We ran HSE06 on substitutional P on the S site in hawleyite (CdS) and found that its photoluminescence linewidth at room temperature for recombination of a conduction-band electron with the defect in charge state 0 is 0.36 eV.
When substitutional Ni on the Mg site in ordered Mg<sub>0.5</sub>Cd<sub>0.5</sub>Te<sub>0.25</sub>Se<sub>0.75</sub> (C2, No. 5) is calculated with r2SCAN+rVV10 with HSE06 band edges, the photoluminescence linewidth at room temperature for recombination of a conduction-band electron with the defect in charge state +1 is 0.27 eV.
When substitutional Mo on the vanadium site in BiZn<sub>2</sub>VO<sub>6</sub> (P-1, No. 2) is calculated with r2SCAN with HSE06 band edges, the emission FWHM at room temperature for hole capture in charge state 0 is 0.63 eV.
When substitutional F on the Te site in Sr<sub>3</sub>TeS<sub>2</sub> (Immm, No. 71) is calculated with r2SCAN+rVV10 with HSE06 band edges, the emission FWHM at room temperature for hole capture in charge state 0 is 0.52 eV.
When Al on Zr's site in Y4Zr3O12 (P-1) (site 1a at 0 0 0) is calculated with r2SCAN with HSE06 band edges (remark: further charges may be stable), the photoluminescence linewidth at room temperature for recombination of a conduction-band electron with the defect in charge state 0 is 0.72 eV.
We ran r2SCAN with HSE06 band edges on interstitial Pd in B-Ta2O5 (C2/c) (remark: further charges may be stable) and found that its photoluminescence linewidth at room temperature for recombination of a conduction-band electron with the defect in charge state +3 is 0.65 eV.
When the Si vacancy in chalcopyrite CdSiAs<sub>2</sub> is calculated with r2SCAN with HSE06 band edges (remark: further charges may be stable), the emission FWHM at room temperature for hole capture in charge state -3 is 0.19 eV.
We ran r2SCAN with HSE06 band edges on a H interstitial defect in KCu<sub>4</sub>AsS<sub>4</sub> (P2<sub>1</sub>, No. 4) and found that its emission FWHM at room temperature for hole capture in charge state 0 is 0.34 eV.